When the gas-phase dissociation SnMe3(GeH3) → SnMe2(GeH3) + CH3 is calculated with PBE0-D3(BJ)//ωB97X-D3(BJ) (remark: not checked against measurements), the bond dissociation energy at 0 K is 2.81 eV.
We ran PBE0-D3(BJ) on gaseous Hf(CH2tBu)Cl3 and found that its Hf-C bond distance, center to ligand is 2.167 Å, its Hf-Cl bond distance, center to ligand is 2.318 Å, its IAO atomic charge at the Hf centre is 1.28 e and its QTAIM atomic charge q(Hf) at the central atom is 2.37 e.
When the gas-phase reaction CuCl(PEt3) → CuCl + PEt3 is calculated with PBE0-D3(BJ) (remark: this method missed its lab check), the enthalpy of bond dissociation at 298 K is 232.7 kJ mol⁻¹ and the entropy change of the reaction at 298 K and 1 bar is 155 J/(mol K).
When the dipolar dissociation (DD) channel e⁻ + SiF$_3$(NH$_2$) → F⁻ + [SiF$_2$(NH$_2$)]⁺ + e⁻ (gas phase) is calculated with CCSD(T)//ωB97X-D3(BJ) (remark: not checked against measurements), the 0 K thermochemical limit for the reaction is 11.27 eV.